First-principles data

zinc-blende GeSi, nitrogen incorporated on the germanium sublattice (N(Ge)), ordered structure, neutral defect with 1 unpaired electron, N relaxed off-site; PBEsol (remark: from a small supercell, whose images affect the defect strongly); on-site force constant of N (softest direction): 3.6 eV/Å²; on-site force constant of N (intermediate direction): 16.9 eV/Å²; on-site force constant of N (stiffest direction): 16.9 eV/Å²